First-principles data

HfSi2O6 (space group C222) by HSE03 → theoretical bandgap 6.36 eV